Relaxed structures from a DFT study of these cases, among others:
- the reaction 1/2 H2(g) → H(surface) on initially bare Cu(100), after adsorbing 1.0 H per nm²
- the reaction H(g) → H(surface) on initially bare Cu(100), after adsorbing 1.0 H per nm²
- the removal of one surface atom as Cu(g) on initially bare Cu(100), after adsorbing 1.0 H per nm²
- the removal of one surface atom as CuH(g) on initially bare Cu(100), after adsorbing 1.0 H per nm²
- the removal of one surface atom as Cu(g) on bare Cu(100)
- the reaction 1/2 H2(g) → H(surface) on initially bare Cu(100), after adsorbing 3.9 H per nm²
- the reaction H(g) → H(surface) on initially bare Cu(100), after adsorbing 3.9 H per nm²
- the removal of one surface atom as Cu(g) on initially bare Cu(100), after adsorbing 3.9 H per nm²

They can include metastable forms and reference structures, such as a clean host or a free molecule. Learned potentials proposed many of the starting structures, and made any amorphous part.

The surface at one coverage (Cu80H), relaxed in r2SCAN+rVV10 with the first 32 atoms held:
81
Lattice="10.07 0 0 0 10.07 0 0 0 27" pbc="T T F"
Cu 1.259 1.259 2
Cu 3.776 1.259 2
Cu 6.294 1.259 2
Cu 8.811 1.259 2
Cu 1.259 3.776 2
Cu 3.776 3.776 2
Cu 6.294 3.776 2
Cu 8.811 3.776 2
Cu 1.259 6.294 2
Cu 3.776 6.294 2
Cu 6.294 6.294 2
Cu 8.811 6.294 2
Cu 1.259 8.811 2
Cu 3.776 8.811 2
Cu 6.294 8.811 2
Cu 8.811 8.811 2
Cu 0 0 3.78
Cu 2.518 0 3.78
Cu 5.035 0 3.78
Cu 7.552 0 3.78
Cu 0 2.518 3.78
Cu 2.518 2.518 3.78
Cu 5.035 2.518 3.78
Cu 7.552 2.518 3.78
Cu 0 5.035 3.78
Cu 2.518 5.035 3.78
Cu 5.035 5.035 3.78
Cu 7.552 5.035 3.78
Cu 0 7.552 3.78
Cu 2.518 7.552 3.78
Cu 5.035 7.552 3.78
Cu 7.552 7.552 3.78
Cu 1.256 1.262 5.572
Cu 3.78 1.262 5.572
Cu 6.292 1.255 5.563
Cu 8.814 1.255 5.563
Cu 1.262 3.773 5.563
Cu 3.773 3.773 5.563
Cu 6.287 3.769 5.56
Cu 8.818 3.769 5.56
Cu 1.262 6.296 5.563
Cu 3.773 6.296 5.563
Cu 6.287 6.3 5.56
Cu 8.818 6.3 5.56
Cu 1.256 8.808 5.572
Cu 3.78 8.808 5.572
Cu 6.292 8.814 5.563
Cu 8.814 8.814 5.563
Cu 7.553 -0.001 7.35
Cu 7.553 2.515 7.344
Cu 0.002 5.034 7.344
Cu 2.518 5.035 7.35
Cu 5.034 5.034 7.344
Cu 7.553 5.035 7.288
Cu 7.553 7.553 7.344
Cu 0.001 -0.001 7.356
Cu 2.518 0 7.358
Cu 5.035 -0.001 7.356
Cu 2.518 2.516 7.356
Cu 5.048 2.529 7.369
Cu 10.058 2.529 7.369
Cu 5.047 7.54 7.368
Cu 10.058 7.54 7.369
Cu 2.518 7.553 7.356
Cu 1.257 1.26 9.083
Cu 3.778 1.26 9.083
Cu 6.297 1.262 9.077
Cu 8.808 1.262 9.077
Cu 1.255 3.779 9.077
Cu 3.78 3.779 9.077
Cu 6.307 3.789 9.108
Cu 8.798 3.789 9.108
Cu 1.255 6.29 9.077
Cu 3.78 6.29 9.077
Cu 6.307 6.28 9.108
Cu 8.798 6.28 9.108
Cu 1.257 8.809 9.083
Cu 3.778 8.809 9.083
Cu 6.297 8.807 9.077
Cu 8.808 8.807 9.077
H 7.556 5.031 9.707

The surface at one coverage (Cu80H4), relaxed in r2SCAN+rVV10 with the first 32 atoms held:
84
Lattice="10.07 0 0 0 10.07 0 0 0 27" pbc="T T F"
Cu 1.259 1.259 2
Cu 3.776 1.259 2
Cu 6.294 1.259 2
Cu 8.811 1.259 2
Cu 1.259 3.776 2
Cu 3.776 3.776 2
Cu 6.294 3.776 2
Cu 8.811 3.776 2
Cu 1.259 6.294 2
Cu 3.776 6.294 2
Cu 6.294 6.294 2
Cu 8.811 6.294 2
Cu 1.259 8.811 2
Cu 3.776 8.811 2
Cu 6.294 8.811 2
Cu 8.811 8.811 2
Cu 0 0 3.78
Cu 2.518 0 3.78
Cu 5.035 0 3.78
Cu 7.552 0 3.78
Cu 0 2.518 3.78
Cu 2.518 2.518 3.78
Cu 5.035 2.518 3.78
Cu 7.552 2.518 3.78
Cu 0 5.035 3.78
Cu 2.518 5.035 3.78
Cu 5.035 5.035 3.78
Cu 7.552 5.035 3.78
Cu 0 7.552 3.78
Cu 2.518 7.552 3.78
Cu 5.035 7.552 3.78
Cu 7.552 7.552 3.78
Cu 1.271 1.271 5.569
Cu 3.773 1.256 5.567
Cu 6.29 1.259 5.565
Cu 8.808 1.276 5.562
Cu 1.256 3.772 5.567
Cu 3.768 3.766 5.581
Cu 6.305 3.774 5.575
Cu 8.812 3.777 5.56
Cu 1.26 6.29 5.565
Cu 3.774 6.304 5.575
Cu 6.295 6.295 5.564
Cu 8.81 6.285 5.558
Cu 1.276 8.807 5.562
Cu 3.777 8.811 5.56
Cu 6.285 8.81 5.558
Cu 8.802 8.802 5.555
Cu -0.001 5.035 7.343
Cu 5.032 5.031 7.302
Cu 10.059 7.567 7.301
Cu 5.035 10.068 7.343
Cu 7.567 10.059 7.301
Cu 10.066 10.066 7.287
Cu 2.519 2.518 7.385
Cu 5.05 2.503 7.366
Cu 7.554 2.517 7.378
Cu 10.058 2.509 7.357
Cu 2.504 5.048 7.365
Cu 7.567 5.047 7.361
Cu 7.549 7.549 7.363
Cu 2.517 7.553 7.378
Cu 5.047 7.566 7.361
Cu 2.509 10.057 7.357
Cu 1.247 1.246 9.106
Cu 6.313 1.244 9.112
Cu 8.816 1.232 9.149
Cu 3.78 1.256 9.076
Cu 1.257 3.779 9.075
Cu 3.786 3.785 9.115
Cu 6.285 3.783 9.113
Cu 8.812 3.775 9.076
Cu 1.246 6.311 9.112
Cu 3.784 6.284 9.113
Cu 6.285 6.284 9.109
Cu 8.819 6.314 9.106
Cu 1.23 8.814 9.149
Cu 3.774 8.811 9.076
Cu 6.312 8.817 9.106
Cu 8.819 8.821 9.186
H 0.072 0.072 9.72
H 5.058 5.058 9.704
H 10.061 7.468 9.732
H 7.466 10.062 9.733

The surface at one coverage (Cu80H4), relaxed in r2SCAN+rVV10 with the first 32 atoms held:
84
Lattice="10.07 0 0 0 10.07 0 0 0 27" pbc="T T F"
Cu 1.259 1.259 2
Cu 3.776 1.259 2
Cu 6.294 1.259 2
Cu 8.811 1.259 2
Cu 1.259 3.776 2
Cu 3.776 3.776 2
Cu 6.294 3.776 2
Cu 8.811 3.776 2
Cu 1.259 6.294 2
Cu 3.776 6.294 2
Cu 6.294 6.294 2
Cu 8.811 6.294 2
Cu 1.259 8.811 2
Cu 3.776 8.811 2
Cu 6.294 8.811 2
Cu 8.811 8.811 2
Cu 0 0 3.78
Cu 2.518 0 3.78
Cu 5.035 0 3.78
Cu 7.552 0 3.78
Cu 0 2.518 3.78
Cu 2.518 2.518 3.78
Cu 5.035 2.518 3.78
Cu 7.552 2.518 3.78
Cu 0 5.035 3.78
Cu 2.518 5.035 3.78
Cu 5.035 5.035 3.78
Cu 7.552 5.035 3.78
Cu 0 7.552 3.78
Cu 2.518 7.552 3.78
Cu 5.035 7.552 3.78
Cu 7.552 7.552 3.78
Cu 1.255 1.249 5.564
Cu 8.816 1.249 5.564
Cu 3.772 1.259 5.552
Cu 6.299 1.259 5.552
Cu 1.26 3.784 5.572
Cu 3.774 3.783 5.554
Cu 6.296 3.783 5.554
Cu 8.809 3.784 5.572
Cu 1.254 6.295 5.575
Cu 3.775 6.285 5.568
Cu 6.295 6.285 5.568
Cu 8.817 6.295 5.575
Cu 1.247 8.811 5.567
Cu 3.768 8.808 5.557
Cu 6.302 8.808 5.557
Cu 8.823 8.811 5.567
Cu 5.035 0.015 7.306
Cu 0 2.519 7.346
Cu 2.527 2.505 7.302
Cu 5.035 2.515 7.318
Cu 7.543 2.505 7.302
Cu 5.035 7.557 7.296
Cu 0 0.027 7.385
Cu 0 5.009 7.389
Cu 2.528 5.048 7.363
Cu 5.035 5.004 7.372
Cu 7.541 5.047 7.363
Cu 0 7.552 7.355
Cu 2.528 7.564 7.361
Cu 7.542 7.564 7.361
Cu 2.529 10.056 7.352
Cu 7.542 10.056 7.352
Cu 1.277 1.275 9.107
Cu 3.785 1.257 9.133
Cu 6.284 1.257 9.132
Cu 8.792 1.275 9.107
Cu 1.27 3.761 9.113
Cu 3.769 3.751 9.098
Cu 6.301 3.751 9.098
Cu 8.799 3.761 9.114
Cu 1.262 6.293 9.077
Cu 3.788 6.301 9.105
Cu 6.281 6.301 9.104
Cu 8.806 6.293 9.077
Cu 1.266 8.816 9.074
Cu 3.798 8.819 9.144
Cu 6.274 8.818 9.142
Cu 8.805 8.816 9.074
H 5.03 0.109 9.745
H 2.559 2.497 9.713
H 7.514 2.498 9.713
H 5.031 7.493 9.696

The surface at one coverage (Cu80H8), relaxed in r2SCAN+rVV10 with the first 32 atoms held:
88
Lattice="10.07 0 0 0 10.07 0 0 0 27" pbc="T T F"
Cu 1.259 1.259 2
Cu 3.776 1.259 2
Cu 6.294 1.259 2
Cu 8.811 1.259 2
Cu 1.259 3.776 2
Cu 3.776 3.776 2
Cu 6.294 3.776 2
Cu 8.811 3.776 2
Cu 1.259 6.294 2
Cu 3.776 6.294 2
Cu 6.294 6.294 2
Cu 8.811 6.294 2
Cu 1.259 8.811 2
Cu 3.776 8.811 2
Cu 6.294 8.811 2
Cu 8.811 8.811 2
Cu 0 0 3.78
Cu 2.518 0 3.78
Cu 5.035 0 3.78
Cu 7.552 0 3.78
Cu 0 2.518 3.78
Cu 2.518 2.518 3.78
Cu 5.035 2.518 3.78
Cu 7.552 2.518 3.78
Cu 0 5.035 3.78
Cu 2.518 5.035 3.78
Cu 5.035 5.035 3.78
Cu 7.552 5.035 3.78
Cu 0 7.552 3.78
Cu 2.518 7.552 3.78
Cu 5.035 7.552 3.78
Cu 7.552 7.552 3.78
Cu 6.294 1.258 5.514
Cu 6.294 3.776 5.514
Cu 6.294 6.293 5.514
Cu 6.294 8.811 5.514
Cu 1.259 1.259 5.629
Cu 3.747 1.259 5.562
Cu 8.841 1.258 5.562
Cu 1.259 3.777 5.629
Cu 3.747 3.776 5.562
Cu 8.841 3.776 5.562
Cu 1.259 6.295 5.629
Cu 3.747 6.294 5.562
Cu 8.841 6.293 5.562
Cu 1.259 8.812 5.629
Cu 3.747 8.811 5.562
Cu 8.841 8.811 5.562
Cu 5.064 -0.001 7.257
Cu 5.064 2.517 7.257
Cu 7.524 2.516 7.257
Cu 5.064 5.035 7.257
Cu 7.523 5.034 7.257
Cu 5.064 7.552 7.257
Cu 7.524 7.551 7.257
Cu 7.524 10.069 7.257
Cu 2.576 0.001 7.437
Cu 10.012 0.001 7.438
Cu 2.576 2.519 7.437
Cu 10.012 2.518 7.438
Cu 2.575 5.036 7.437
Cu 10.012 5.036 7.438
Cu 2.576 7.553 7.437
Cu 10.012 7.553 7.438
Cu 1.26 1.26 9.081
Cu 1.258 3.778 9.081
Cu 1.259 6.295 9.081
Cu 1.259 8.812 9.081
Cu 4.011 1.261 9.175
Cu 8.576 1.26 9.176
Cu 4.011 3.778 9.175
Cu 8.576 3.777 9.176
Cu 4.011 6.296 9.176
Cu 8.576 6.295 9.176
Cu 4.011 8.813 9.175
Cu 8.576 8.812 9.176
Cu 6.294 0.009 9.409
Cu 6.294 2.526 9.409
Cu 6.293 5.044 9.409
Cu 6.294 7.561 9.409
H 4.702 0.002 10.097
H 7.886 0.002 10.098
H 4.703 2.52 10.097
H 7.886 2.52 10.098
H 4.7 5.037 10.098
H 7.884 5.037 10.097
H 4.702 7.555 10.097
H 7.885 7.554 10.098

The surface at one coverage (Cu80H12), relaxed in r2SCAN+rVV10 with the first 32 atoms held:
92
Lattice="10.07 0 0 0 10.07 0 0 0 27" pbc="T T F"
Cu 1.259 1.259 2
Cu 3.776 1.259 2
Cu 6.294 1.259 2
Cu 8.811 1.259 2
Cu 1.259 3.776 2
Cu 3.776 3.776 2
Cu 6.294 3.776 2
Cu 8.811 3.776 2
Cu 1.259 6.294 2
Cu 3.776 6.294 2
Cu 6.294 6.294 2
Cu 8.811 6.294 2
Cu 1.259 8.811 2
Cu 3.776 8.811 2
Cu 6.294 8.811 2
Cu 8.811 8.811 2
Cu 0 0 3.78
Cu 2.518 0 3.78
Cu 5.035 0 3.78
Cu 7.552 0 3.78
Cu 0 2.518 3.78
Cu 2.518 2.518 3.78
Cu 5.035 2.518 3.78
Cu 7.552 2.518 3.78
Cu 0 5.035 3.78
Cu 2.518 5.035 3.78
Cu 5.035 5.035 3.78
Cu 7.552 5.035 3.78
Cu 0 7.552 3.78
Cu 2.518 7.552 3.78
Cu 5.035 7.552 3.78
Cu 7.552 7.552 3.78
Cu 1.259 1.253 5.555
Cu 3.776 1.264 5.572
Cu 6.291 1.256 5.578
Cu 8.816 1.259 5.571
Cu 1.264 3.778 5.567
Cu 3.771 3.776 5.556
Cu 6.295 3.781 5.567
Cu 8.809 3.773 5.578
Cu 1.256 6.292 5.578
Cu 3.781 6.294 5.571
Cu 6.294 6.288 5.555
Cu 8.812 6.299 5.571
Cu 1.26 8.816 5.567
Cu 3.774 8.808 5.578
Cu 6.299 8.813 5.567
Cu 8.806 8.811 5.556
Cu 2.522 0.016 7.299
Cu 7.568 0.005 7.298
Cu 0.015 2.506 7.291
Cu 5.025 2.532 7.292
Cu 2.533 5.04 7.299
Cu 7.558 5.051 7.299
Cu 5.05 7.541 7.291
Cu 10.06 7.566 7.292
Cu 2.5 2.514 7.392
Cu 7.549 2.512 7.395
Cu 5.032 5.017 7.392
Cu 10.065 5.031 7.395
Cu 2.515 7.547 7.395
Cu 7.536 7.549 7.392
Cu 5.03 10.066 7.396
Cu 10.067 10.052 7.392
Cu 1.062 1.424 9.2
Cu 3.942 3.579 9.2
Cu 6.577 3.99 9.235
Cu 1.473 4.057 9.234
Cu 6.098 6.459 9.199
Cu 8.978 8.614 9.2
Cu 1.542 9.026 9.235
Cu 6.509 9.093 9.235
Cu 3.566 0.988 9.311
Cu 8.541 1.047 9.311
Cu 5.972 1.566 9.306
Cu 9.12 3.453 9.306
Cu 8.601 6.022 9.312
Cu 3.507 6.083 9.31
Cu 0.938 6.601 9.305
Cu 4.086 8.489 9.305
H 7.402 2.495 9.746
H 10.049 4.883 9.747
H 2.367 7.531 9.746
H 5.014 9.921 9.744
H 2.099 0.401 10.076
H 9.777 1.979 10.078
H 4.498 2.224 10.076
H 2.918 4.618 10.075
H 7.134 5.435 10.075
H 4.743 7.016 10.077
H 9.534 7.258 10.076
H 7.953 9.651 10.076

The surface at one coverage (Cu80H16), relaxed in r2SCAN+rVV10 with the first 32 atoms held:
96
Lattice="10.07 0 0 0 10.07 0 0 0 27" pbc="T T F"
Cu 1.259 1.259 2
Cu 3.776 1.259 2
Cu 6.294 1.259 2
Cu 8.811 1.259 2
Cu 1.259 3.776 2
Cu 3.776 3.776 2
Cu 6.294 3.776 2
Cu 8.811 3.776 2
Cu 1.259 6.294 2
Cu 3.776 6.294 2
Cu 6.294 6.294 2
Cu 8.811 6.294 2
Cu 1.259 8.811 2
Cu 3.776 8.811 2
Cu 6.294 8.811 2
Cu 8.811 8.811 2
Cu 0 0 3.78
Cu 2.518 0 3.78
Cu 5.035 0 3.78
Cu 7.552 0 3.78
Cu 0 2.518 3.78
Cu 2.518 2.518 3.78
Cu 5.035 2.518 3.78
Cu 7.552 2.518 3.78
Cu 0 5.035 3.78
Cu 2.518 5.035 3.78
Cu 5.035 5.035 3.78
Cu 7.552 5.035 3.78
Cu 0 7.552 3.78
Cu 2.518 7.552 3.78
Cu 5.035 7.552 3.78
Cu 7.552 7.552 3.78
Cu 1.258 3.784 5.54
Cu 3.772 3.757 5.544
Cu 6.296 3.755 5.544
Cu 8.816 3.771 5.548
Cu 1.253 6.299 5.537
Cu 3.776 6.291 5.524
Cu 6.29 6.29 5.526
Cu 8.813 6.301 5.536
Cu 1.26 1.249 5.584
Cu 3.787 1.231 5.625
Cu 6.302 1.232 5.63
Cu 8.804 1.249 5.611
Cu 1.262 8.83 5.578
Cu 3.772 8.836 5.597
Cu 6.295 8.835 5.594
Cu 8.809 8.841 5.583
Cu 5.039 2.536 7.34
Cu 5.032 5.018 7.29
Cu 2.533 5.059 7.28
Cu 7.532 5.051 7.274
Cu 10.069 5.073 7.306
Cu 2.51 7.515 7.288
Cu 5.03 7.49 7.284
Cu 7.548 7.518 7.285
Cu 10.067 7.546 7.301
H 1.227 1.286 7.448
Cu 2.538 2.58 7.359
Cu 7.562 2.554 7.354
Cu 10.054 2.602 7.376
Cu 2.526 10.014 7.51
Cu 5.045 10.014 7.48
Cu 10.053 10.033 7.466
Cu 7.575 10.05 7.486
Cu 3.798 1.327 9.238
Cu 6.31 1.359 9.226
Cu 3.763 3.878 9.215
Cu 6.284 3.891 9.206
Cu 1.262 3.996 9.174
Cu 8.789 3.968 9.153
Cu 3.776 8.449 9.23
Cu 6.264 8.465 9.225
Cu 1.266 8.558 9.23
Cu 8.781 8.585 9.223
H 5.094 0.112 9.341
H 7.767 0.075 9.323
Cu 1.26 1.435 9.332
Cu 8.83 1.417 9.266
H 2.401 0.14 9.409
Cu 2.494 6.229 9.523
Cu 5.014 6.174 9.524
Cu 7.536 6.227 9.505
Cu 10.047 6.288 9.534
H 5.011 2.649 9.702
H 7.578 2.639 9.717
H 2.427 2.723 9.727
H 7.553 7.83 10.136
H 3.736 5.287 10.207
H 6.296 5.295 10.204
H 8.806 5.341 10.196
H 1.217 5.364 10.223
H 2.495 7.831 10.161
H 5.024 7.792 10.172
H 10.054 8.008 10.154
H 10.063 1.496 10.342

The surface at one coverage (Cu80H16), relaxed in r2SCAN+rVV10 with the first 32 atoms held:
96
Lattice="10.07 0 0 0 10.07 0 0 0 27" pbc="T T F"
Cu 1.259 1.259 2
Cu 3.776 1.259 2
Cu 6.294 1.259 2
Cu 8.811 1.259 2
Cu 1.259 3.776 2
Cu 3.776 3.776 2
Cu 6.294 3.776 2
Cu 8.811 3.776 2
Cu 1.259 6.294 2
Cu 3.776 6.294 2
Cu 6.294 6.294 2
Cu 8.811 6.294 2
Cu 1.259 8.811 2
Cu 3.776 8.811 2
Cu 6.294 8.811 2
Cu 8.811 8.811 2
Cu 0 0 3.78
Cu 2.518 0 3.78
Cu 5.035 0 3.78
Cu 7.552 0 3.78
Cu 0 2.518 3.78
Cu 2.518 2.518 3.78
Cu 5.035 2.518 3.78
Cu 7.552 2.518 3.78
Cu 0 5.035 3.78
Cu 2.518 5.035 3.78
Cu 5.035 5.035 3.78
Cu 7.552 5.035 3.78
Cu 0 7.552 3.78
Cu 2.518 7.552 3.78
Cu 5.035 7.552 3.78
Cu 7.552 7.552 3.78
Cu 1.253 1.258 5.575
Cu 3.779 1.259 5.567
Cu 6.288 1.258 5.575
Cu 8.814 1.26 5.567
Cu 1.264 3.776 5.575
Cu 3.774 3.777 5.567
Cu 6.299 3.776 5.575
Cu 8.809 3.777 5.567
Cu 1.253 6.293 5.575
Cu 3.779 6.294 5.567
Cu 6.288 6.293 5.575
Cu 8.814 6.295 5.567
Cu 1.264 8.811 5.575
Cu 3.774 8.812 5.567
Cu 6.299 8.811 5.575
Cu 8.809 8.812 5.567
Cu 2.552 2.51 7.269
Cu 7.587 2.51 7.269
Cu 5.001 5.027 7.269
Cu 10.036 5.027 7.269
Cu 2.552 7.544 7.269
Cu 7.587 7.545 7.269
Cu 5.001 10.062 7.269
Cu 10.036 10.062 7.269
Cu 2.499 0.013 7.437
Cu 7.534 0.014 7.437
Cu 0.019 2.531 7.437
Cu 5.054 2.531 7.437
Cu 2.499 5.049 7.437
Cu 7.534 5.049 7.437
Cu 0.019 7.566 7.437
Cu 5.054 7.566 7.437
Cu 0.882 0.952 9.311
Cu 5.917 0.952 9.311
Cu 1.635 3.469 9.311
Cu 6.67 3.469 9.311
Cu 0.882 5.987 9.311
Cu 5.917 5.987 9.311
Cu 1.635 8.504 9.311
Cu 6.67 8.504 9.311
H 2.315 0.068 9.356
H 7.35 0.068 9.356
Cu 3.459 1.512 9.361
Cu 8.494 1.512 9.361
H 0.202 2.586 9.357
H 5.237 2.586 9.357
Cu 4.093 4.029 9.361
Cu 9.128 4.029 9.361
H 2.315 5.104 9.356
H 7.35 5.104 9.356
Cu 3.459 6.547 9.361
Cu 8.494 6.547 9.361
H 0.202 7.621 9.357
H 5.237 7.621 9.357
Cu 4.093 9.064 9.361
Cu 9.128 9.064 9.361
H 4.564 0.405 10.225
H 9.599 0.405 10.225
H 2.988 2.923 10.225
H 8.023 2.923 10.225
H 4.564 5.44 10.225
H 9.599 5.44 10.225
H 2.988 7.958 10.225
H 8.023 7.958 10.225

The surface at one coverage (Cu80H24), relaxed in r2SCAN+rVV10 with the first 32 atoms held:
104
Lattice="10.07 0 0 0 10.07 0 0 0 27" pbc="T T F"
Cu 1.259 1.259 2
Cu 3.776 1.259 2
Cu 6.294 1.259 2
Cu 8.811 1.259 2
Cu 1.259 3.776 2
Cu 3.776 3.776 2
Cu 6.294 3.776 2
Cu 8.811 3.776 2
Cu 1.259 6.294 2
Cu 3.776 6.294 2
Cu 6.294 6.294 2
Cu 8.811 6.294 2
Cu 1.259 8.811 2
Cu 3.776 8.811 2
Cu 6.294 8.811 2
Cu 8.811 8.811 2
Cu 0 0 3.78
Cu 2.518 0 3.78
Cu 5.035 0 3.78
Cu 7.552 0 3.78
Cu 0 2.518 3.78
Cu 2.518 2.518 3.78
Cu 5.035 2.518 3.78
Cu 7.552 2.518 3.78
Cu 0 5.035 3.78
Cu 2.518 5.035 3.78
Cu 5.035 5.035 3.78
Cu 7.552 5.035 3.78
Cu 0 7.552 3.78
Cu 2.518 7.552 3.78
Cu 5.035 7.552 3.78
Cu 7.552 7.552 3.78
Cu 1.259 3.78 5.515
Cu 3.777 3.78 5.515
Cu 6.294 3.78 5.515
Cu 8.812 3.78 5.515
Cu 1.259 1.238 5.565
Cu 3.777 1.238 5.565
Cu 6.294 1.238 5.565
Cu 8.812 1.238 5.565
Cu 1.259 6.31 5.578
Cu 3.776 6.31 5.578
Cu 6.294 6.31 5.578
Cu 8.811 6.31 5.578
Cu 1.258 8.81 5.604
Cu 3.776 8.81 5.604
Cu 6.293 8.81 5.604
Cu 8.811 8.81 5.604
Cu 0.001 2.558 7.258
Cu 2.518 2.558 7.258
Cu 5.036 2.558 7.258
Cu 7.553 2.558 7.258
Cu 0 4.993 7.29
Cu 2.518 4.993 7.29
Cu 5.035 4.993 7.29
Cu 7.553 4.993 7.29
H 1.258 8.829 7.379
H 3.776 8.829 7.379
H 6.293 8.829 7.379
H 8.811 8.829 7.379
Cu 0 0.052 7.497
Cu 2.517 0.052 7.497
Cu 5.035 0.052 7.497
Cu 7.552 0.052 7.497
Cu 2.516 7.471 7.518
Cu 5.034 7.471 7.518
Cu 7.551 7.471 7.518
Cu 10.069 7.471 7.518
Cu 1.259 1.5 9.175
Cu 3.777 1.5 9.175
Cu 6.294 1.5 9.175
Cu 8.812 1.5 9.175
H 0.001 0.348 9.252
H 2.518 0.348 9.252
H 5.036 0.348 9.252
H 7.553 0.348 9.252
Cu 1.258 5.927 9.262
Cu 3.776 5.927 9.262
Cu 6.293 5.927 9.262
Cu 8.811 5.927 9.262
H 1.26 7.644 9.266
H 3.777 7.644 9.266
H 6.295 7.644 9.266
H 8.812 7.644 9.266
Cu 2.516 3.716 9.534
Cu 5.033 3.716 9.534
Cu 7.551 3.716 9.534
Cu 10.068 3.716 9.534
H 1.257 2.837 10.244
H 3.774 2.837 10.244
H 6.292 2.837 10.244
H 8.809 2.837 10.244
H 0 5.334 10.218
H 2.517 5.334 10.218
H 5.035 5.334 10.218
H 7.552 5.334 10.218
Cu 0.001 8.2 10.262
Cu 2.519 8.2 10.262
Cu 5.036 8.2 10.262
Cu 7.554 8.2 10.262
H 1.26 8.697 11.18
H 3.777 8.697 11.18
H 6.295 8.697 11.18
H 8.812 8.697 11.18
